First-principles data

compound, functional, remark, result
single cobalt adatom on gold (111) subjected to 3% in-plane biaxial compression, transition-state theory on RPBE with r²SCAN+rVV10's prefactor, "not checked against measurements; only a scale, as the barrier is under 3 kT", Γ_hop per path in the easiest direction at 25 °C 1.9e+12 s⁻¹; Γ_hop per path in the easiest direction at 100 °C 2e+12 s⁻¹; Γ_hop per path in the easiest direction at 250 °C 2.1e+12 s⁻¹; Γ_hop per path in the easiest direction at 400 °C 2.2e+12 s⁻¹
"a single Ga adatom on Si(100)-(2×1), with one H on each dimer atom", transition-state theory on rev-vdW-DF2 with r²SCAN+rVV10's prefactor, the same calculation in r2SCAN+rVV10 missed its lab check on barriers, Γ_hop per path in the easiest direction at 25 °C 1.7e+10 s⁻¹; Γ_hop per path in the easiest direction at 100 °C 4.3e+10 s⁻¹
Na adatom on Mo(100), transition-state theory on RPBE with PBEsol's prefactor, the same calculation in r2SCAN+rVV10 missed its lab check on barriers, Γ_hop per path in the easiest direction at 25 °C 2.5e+10 s⁻¹; Γ_hop per path in the easiest direction at 100 °C 6e+10 s⁻¹
Pd adatom on Mg(0001), transition-state theory on PBEsol with r²SCAN+rVV10's prefactor, "the same calculation in r2SCAN+rVV10 missed its lab check on barriers; only a scale, as the barrier is under 3 kT", Γ_hop per path in the easiest direction at 250 °C 1.5e+11 s⁻¹; Γ_hop per path in the easiest direction at 400 °C 2.6e+11 s⁻¹